non-crystalline In–Ga–Zn oxide with [In]:[Ga]:[Zn] = 3:1:2, In atom (neighbours O at 2.04, 2.05, 2.10, 2.21 and 2.30 Å; nearest metal In at 3.06 Å; 2.0 Å from the defect) at an O vacancy (charge +2; the missing O was bonded to 4 In; nearest metals In at 2.0 Å, In at 2.3 Å, In at 2.4 Å, In at 2.4 Å and Ga at 3.3 Å) by r2SCAN (remark: not checked against measurements; a learned potential made the glass; includes a lasting rearrangement of the glass; without the cell's charged background, about 0.2 eV higher per unit of positive charge; with the core hole its sign may differ) -> initial-state In 1s binding-energy shift (relative to its element's mean in the defect-free film) 0.40 eV, initial-state In 1s binding-energy shift (relative to the same atom without the defect) 0.61 eV
non-crystalline In–Ga–Zn oxide with [In]:[Ga]:[Zn] = 3:1:1, In atom (bonded to 5 O and 1 H; to 5 O without the defect; 1.93 Å from the defect) at an O vacancy holding one H (charge +1; as H on metal; the missing O was bonded to 1 In and 3 Zn; nearest metals Zn at 2.0 Å, Zn at 2.1 Å, Zn at 2.4 Å, In at 2.5 Å and In at 3.0 Å) by r2SCAN (remark: not checked against measurements; a learned potential made the glass; without the cell's charged background, about 0.2 eV higher per unit of positive charge; with the core hole its sign may differ) -> initial-state In 1s binding-energy shift (relative to its element's mean in the defect-free film) 0.05 eV, initial-state In 1s binding-energy shift (relative to the same atom without the defect) -0.06 eV
non-crystalline In–Ga–Zn oxide with [In]:[Ga]:[Zn] = 1:1:4, In atom (bonded to 4 O; to 5 O without the defect; 3.71 Å from the defect) at an O vacancy (charge +2; the missing O was bonded to 4 Zn; nearest metals Zn at 2.0 Å, Zn at 2.1 Å, Zn at 2.2 Å, Zn at 2.8 Å and Zn at 3.3 Å) by r2SCAN (remark: not checked against measurements; a learned potential made the glass; without the cell's charged background, about 0.2 eV higher per unit of positive charge; with the core hole its sign may differ) -> initial-state In 1s binding-energy shift (relative to its element's mean in the defect-free film) -0.21 eV, initial-state In 1s binding-energy shift (relative to the same atom without the defect) 0.16 eV
non-crystalline In-Ga oxide of metal composition In:Ga = 3:1, In atom (bonded to 4 O; to 5 O without the defect; 2.63 Å from the defect) at an O vacancy holding one H (charge +1; as H on metal; the missing O was bonded to 2 In and 1 Ga; nearest metals Ga at 1.8 Å, In at 2.6 Å, In at 2.6 Å, Ga at 2.9 Å and In at 3.6 Å) by r2SCAN (remark: not checked against measurements; a learned potential made the glass; without the cell's charged background, about 0.2 eV higher per unit of positive charge; with the core hole its sign may differ) -> initial-state In 1s binding-energy shift (relative to its element's mean in the defect-free film) 0.21 eV, initial-state In 1s binding-energy shift (relative to the same atom without the defect) -0.18 eV
non-crystalline In–Ga–Zn oxide with [In]:[Ga]:[Zn] = 1:2:1, In atom (bonded to 6 O; 3.76 Å from the defect) at an O vacancy holding one H (charge +1; as H on metal; the missing O was bonded to 3 Ga; nearest metals Ga at 1.9 Å, Ga at 2.3 Å, Ga at 2.3 Å, Zn at 2.5 Å and Ga at 3.4 Å) by r2SCAN (remark: not checked against measurements; a learned potential made the glass; without the cell's charged background, about 0.2 eV higher per unit of positive charge; with the core hole its sign may differ) -> initial-state In 1s binding-energy shift (relative to its element's mean in the defect-free film) 0.12 eV, initial-state In 1s binding-energy shift (relative to the same atom without the defect) 0.00 eV
amorphous In-Ga-Zn oxide (In:Ga:Zn = 2:1:1), In atom (bonded to 5 O; 2.90 Å from the defect) at interstitial H (charge -1; as H on metal; nearest metals Ga at 1.5 Å, In at 2.3 Å, In at 2.9 Å, In at 3.1 Å and In at 3.3 Å) by r2SCAN (remark: not checked against measurements; a learned potential made the glass; usually not the lowest form at this charge; includes a lasting rearrangement of the glass; without the cell's charged background, about 0.2 eV higher per unit of positive charge; with the core hole its sign may differ) -> initial-state In 1s binding-energy shift (relative to its element's mean in the defect-free film) -0.04 eV, initial-state In 1s binding-energy shift (relative to the same atom without the defect) 0.04 eV
amorphous InGaZnO4 of low density (5.24 g/cm³), In atom (bonded to 5 O; 3.71 Å from the defect) at an O vacancy holding one H (charge +1; as H on metal; the missing O was bonded to 1 Ga and 2 Zn; nearest metals Ga at 1.9 Å, Zn at 2.1 Å, Zn at 2.2 Å, Zn at 3.0 Å and Ga at 3.0 Å) by r2SCAN (remark: not checked against measurements; a learned potential made the glass; includes a lasting rearrangement of the glass; without the cell's charged background, about 0.2 eV higher per unit of positive charge; with the core hole its sign may differ) -> initial-state In 1s binding-energy shift (relative to its element's mean in the defect-free film) 0.27 eV, initial-state In 1s binding-energy shift (relative to the same atom without the defect) 0.38 eV
non-crystalline In–Ga–Zn oxide with [In]:[Ga]:[Zn] = 1:3:2, In atom (bonded to 6 O; to 5 O without the defect; 2.92 Å from the defect) at interstitial H (charge +1; as a hydroxyl; nearest metals Ga at 2.3 Å, Zn at 2.7 Å, In at 2.7 Å, Ga at 2.9 Å and In at 2.9 Å) by r2SCAN (remark: not checked against measurements; a learned potential made the glass; without the cell's charged background, about 0.2 eV higher per unit of positive charge; with the core hole its sign may differ) -> initial-state In 1s binding-energy shift (relative to its element's mean in the defect-free film) 0.41 eV, initial-state In 1s binding-energy shift (relative to the same atom without the defect) 0.11 eV
non-crystalline In-Zn oxide of metal composition In:Zn = 5:1, In atom (bonded to 6 O; 2.56 Å from the defect) at an O vacancy holding two H (charge +2; as one H on metal and a hydroxyl; the missing O was bonded to 3 In; nearest metals In at 2.1 Å, In at 2.1 Å, In at 2.3 Å, In at 3.4 Å and In at 3.6 Å) by r2SCAN (remark: not checked against measurements; a learned potential made the glass; includes a lasting rearrangement of the glass; without the cell's charged background, about 0.2 eV higher per unit of positive charge; with the core hole its sign may differ) -> initial-state In 1s binding-energy shift (relative to its element's mean in the defect-free film) -0.27 eV, initial-state In 1s binding-energy shift (relative to the same atom without the defect) -0.10 eV
non-crystalline In–Ga–Zn oxide with [In]:[Ga]:[Zn] = 5:1:3, In atom (bonded to 6 O; 2.53 Å from the defect) (the lower in shift of 2 such) at interstitial H (charge +1; as a hydroxyl; nearest metals In at 2.5 Å, In at 2.5 Å, In at 3.0 Å, In at 3.0 Å and In at 3.0 Å) by r2SCAN (remark: not checked against measurements; a learned potential made the glass; without the cell's charged background, about 0.2 eV higher per unit of positive charge; with the core hole its sign may differ) -> initial-state In 1s binding-energy shift (relative to its element's mean in the defect-free film) -0.15 eV, initial-state In 1s binding-energy shift (relative to the same atom without the defect) -0.07 eV
non-crystalline In–Ga–Zn oxide with [In]:[Ga]:[Zn] = 10:1:1, In atom (bonded to 5 O; 2.63 Å from the defect) at interstitial H (charge -1; as a hydroxyl; nearest metals In at 2.6 Å, In at 2.6 Å, In at 2.6 Å, In at 2.7 Å and In at 3.4 Å) by r2SCAN (remark: not checked against measurements; a learned potential made the glass; it may ionize in a larger cell; metals trap two of the electrons, and in HSE06 such forms are almost never as stable as charge +1; without the cell's charged background, about 0.2 eV higher per unit of positive charge; with the core hole its sign may differ) -> initial-state In 1s binding-energy shift (relative to its element's mean in the defect-free film) 0.31 eV, initial-state In 1s binding-energy shift (relative to the same atom without the defect) 0.03 eV
non-crystalline In–Ga–Zn oxide with [In]:[Ga]:[Zn] = 2:1:2, In atom (bonded to 5 O and 1 H; to 6 O without the defect; 2.31 Å from the defect) at an O vacancy holding one H (charge -1; as H on metal; the missing O was bonded to 2 In, 1 Ga and 1 Zn; nearest metals Zn at 1.9 Å, In at 2.0 Å, In at 2.5 Å, Ga at 2.6 Å and Zn at 3.2 Å) by r2SCAN (remark: not checked against measurements; a learned potential made the glass; metals trap two of the electrons, and in HSE06 such forms are almost never as stable as charge +1; without the cell's charged background, about 0.2 eV higher per unit of positive charge; with the core hole its sign may differ) -> initial-state In 1s binding-energy shift (relative to its element's mean in the defect-free film) 0.04 eV, initial-state In 1s binding-energy shift (relative to the same atom without the defect) 0.32 eV
non-crystalline In-Zn oxide of metal composition In:Zn = 1:2, In atom (with a share of the trapped electrons; neighbours O at 2.16, 2.16 and 2.28 Å; nearest metal Zn at 2.73 Å; 3.01 Å from the defect) at interstitial H (charge -1; as a hydroxyl; nearest metals In at 2.6 Å, Zn at 2.7 Å, In at 2.8 Å, Zn at 2.8 Å and Zn at 2.9 Å) by r2SCAN (remark: not checked against measurements; a learned potential made the glass; metals trap two of the electrons, and in HSE06 such forms are almost never as stable as charge +1; includes a lasting rearrangement of the glass; without the cell's charged background, about 0.2 eV higher per unit of positive charge; with the core hole its sign may differ) -> initial-state In 1s binding-energy shift (relative to its element's mean in the defect-free film) 0.82 eV, initial-state In 1s binding-energy shift (relative to the same atom without the defect) 0.67 eV
non-crystalline In-Zn oxide of metal composition In:Zn = 1:1, In atom (bonded to 5 O and 1 H; to 5 O without the defect; 2.04 Å from the defect) at interstitial H (charge -1; as H on metal; nearest metals In at 1.8 Å, In at 2.0 Å, In at 2.9 Å, In at 2.9 Å and In at 3.0 Å) by r2SCAN (remark: not checked against measurements; a learned potential made the glass; usually not the lowest form at this charge; without the cell's charged background, about 0.2 eV higher per unit of positive charge; with the core hole its sign may differ) -> initial-state In 1s binding-energy shift (relative to its element's mean in the defect-free film) 0.21 eV, initial-state In 1s binding-energy shift (relative to the same atom without the defect) 0.16 eV
non-crystalline In-Ga oxide of metal composition In:Ga = 1:2, In atom (bonded to 5 O; 3.28 Å from the defect) at an O vacancy holding two H (charge 0; as two H on metals; the missing O was bonded to 4 Ga; nearest metals Ga at 1.6 Å, Ga at 2.1 Å, Ga at 2.3 Å, Ga at 2.3 Å and Ga at 3.2 Å) by r2SCAN (remark: not checked against measurements; a learned potential made the glass; with the core hole its sign may differ) -> initial-state In 1s binding-energy shift (relative to its element's mean in the defect-free film) -0.19 eV, initial-state In 1s binding-energy shift (relative to the same atom without the defect) -0.18 eV
non-crystalline In-Ga oxide of metal composition In:Ga = 2:1, In atom (with a share of the trapped electrons; neighbours O at 2.14, 2.16, 2.23 and 2.24 Å; nearest metal In at 2.90 Å; 1.81 Å from the defect) at an O vacancy (charge 0; the missing O was bonded to 2 In and 1 Ga; nearest metals In at 1.5 Å, In at 1.8 Å, Ga at 1.9 Å, Ga at 3.5 Å and In at 3.6 Å) by r2SCAN (remark: not checked against measurements; a learned potential made the glass; with the core hole its sign may differ) -> initial-state In 1s binding-energy shift (relative to its element's mean in the defect-free film) 0.18 eV, initial-state In 1s binding-energy shift (relative to the same atom without the defect) 0.50 eV
non-crystalline In–Ga–Zn oxide with [In]:[Ga]:[Zn] = 4:2:3, In atom (bonded to 6 O; 3.70 Å from the defect) at an O vacancy holding one H (charge -1; as H on metal; the missing O was bonded to 2 In and 1 Ga; nearest metals Ga at 1.7 Å, In at 2.1 Å, Zn at 2.7 Å, In at 3.4 Å and Zn at 3.5 Å) by r2SCAN (remark: not checked against measurements; a learned potential made the glass; it may ionize in a larger cell; metals trap two of the electrons, and in HSE06 such forms are almost never as stable as charge +1; includes a lasting rearrangement of the glass; without the cell's charged background, about 0.2 eV higher per unit of positive charge; with the core hole its sign may differ) -> initial-state In 1s binding-energy shift (relative to its element's mean in the defect-free film) 0.05 eV, initial-state In 1s binding-energy shift (relative to the same atom without the defect) -0.01 eV
non-crystalline In-Ga oxide of metal composition In:Ga = 1:1, In atom (bonded to 6 O; 2.62 Å from the defect) at interstitial H (charge +1; as a hydroxyl; nearest metals Ga at 2.4 Å, In at 2.6 Å, Ga at 2.9 Å, In at 3.0 Å and In at 3.2 Å) by r2SCAN (remark: not checked against measurements; a learned potential made the glass; without the cell's charged background, about 0.2 eV higher per unit of positive charge; with the core hole its sign may differ) -> initial-state In 1s binding-energy shift (relative to its element's mean in the defect-free film) 0.37 eV, initial-state In 1s binding-energy shift (relative to the same atom without the defect) 0.43 eV
In$_{2}$O$_{3}$ in the amorphous state, In atom (with a share of the trapped electrons; neighbours O at 2.06, 2.07, 2.19 and 2.23 Å; nearest metal In at 2.99 Å; 3.21 Å from the defect) at interstitial H (charge -1; as a hydroxyl; nearest metals In at 2.6 Å, In at 2.7 Å, In at 2.7 Å, In at 3.2 Å and In at 3.2 Å) by r2SCAN (remark: not checked against measurements; a learned potential made the glass; it may ionize in a larger cell; metals trap two of the electrons, and in HSE06 such forms are almost never as stable as charge +1; includes a lasting rearrangement of the glass; without the cell's charged background, about 0.2 eV higher per unit of positive charge; with the core hole its sign may differ) -> initial-state In 1s binding-energy shift (relative to its element's mean in the defect-free film) 0.14 eV, initial-state In 1s binding-energy shift (relative to the same atom without the defect) 0.38 eV
non-crystalline In–Ga–Zn oxide with [In]:[Ga]:[Zn] = 4:1:1, In atom (bonded to 6 O; 3.72 Å from the defect) at interstitial H (charge -1; as H on metal; nearest metals Zn at 1.7 Å, In at 2.3 Å, In at 2.4 Å, In at 2.5 Å and In at 3.0 Å) by r2SCAN (remark: not checked against measurements; a learned potential made the glass; usually not the lowest form at this charge; includes a lasting rearrangement of the glass; without the cell's charged background, about 0.2 eV higher per unit of positive charge; with the core hole its sign may differ) -> initial-state In 1s binding-energy shift (relative to its element's mean in the defect-free film) -0.22 eV, initial-state In 1s binding-energy shift (relative to the same atom without the defect) 0.06 eV
amorphous In-Ga-Zn oxide (In:Ga:Zn = 5:1:6), In atom (bonded to 5 O; to 6 O without the defect; 3.45 Å from the defect) at an O vacancy holding one H (charge +1; as H on metal; the missing O was bonded to 1 In, 1 Ga and 1 Zn; nearest metals Zn at 1.8 Å, Ga at 2.0 Å, In at 2.7 Å, Zn at 3.3 Å and Zn at 3.4 Å) by r2SCAN (remark: not checked against measurements; a learned potential made the glass; without the cell's charged background, about 0.2 eV higher per unit of positive charge; with the core hole its sign may differ) -> initial-state In 1s binding-energy shift (relative to its element's mean in the defect-free film) 0.01 eV, initial-state In 1s binding-energy shift (relative to the same atom without the defect) -0.01 eV
amorphous In-Ga-Zn oxide (In:Ga:Zn = 1:1:2), In atom (bonded to 5 O; 3.19 Å from the defect) at interstitial H (charge -1; as a hydroxyl; nearest metals Zn at 2.3 Å, Zn at 2.5 Å, Zn at 2.6 Å, In at 2.9 Å and Zn at 2.9 Å) by r2SCAN (remark: not checked against measurements; a learned potential made the glass; it may ionize in a larger cell; metals trap two of the electrons, and in HSE06 such forms are almost never as stable as charge +1; includes a lasting rearrangement of the glass; without the cell's charged background, about 0.2 eV higher per unit of positive charge; with the core hole its sign may differ) -> initial-state In 1s binding-energy shift (relative to its element's mean in the defect-free film) 0.32 eV, initial-state In 1s binding-energy shift (relative to the same atom without the defect) 0.56 eV
non-crystalline In-Ga oxide of metal composition In:Ga = 1:5, In atom (bonded to 5 O and 1 H; to 6 O without the defect; 1.98 Å from the defect) at an O vacancy holding one H (charge +1; as H on metal; the missing O was bonded to 1 In and 3 Ga; nearest metals Ga at 2.0 Å, In at 2.3 Å, Ga at 2.4 Å, Ga at 2.9 Å and In at 3.6 Å) by r2SCAN (remark: not checked against measurements; a learned potential made the glass; without the cell's charged background, about 0.2 eV higher per unit of positive charge; with the core hole its sign may differ) -> initial-state In 1s binding-energy shift (relative to its element's mean in the defect-free film) 0.25 eV, initial-state In 1s binding-energy shift (relative to the same atom without the defect) 0.04 eV
non-crystalline In–Ga–Zn oxide with [In]:[Ga]:[Zn] = 2:2:1, In atom (bonded to 5 O; 2.74 Å from the defect) at interstitial H (charge +1; as a hydroxyl; nearest metals Ga at 2.5 Å, In at 2.7 Å, Ga at 2.8 Å, Zn at 2.8 Å and In at 2.9 Å) by r2SCAN (remark: not checked against measurements; a learned potential made the glass; without the cell's charged background, about 0.2 eV higher per unit of positive charge; with the core hole its sign may differ) -> initial-state In 1s binding-energy shift (relative to its element's mean in the defect-free film) 0.04 eV, initial-state In 1s binding-energy shift (relative to the same atom without the defect) -0.15 eV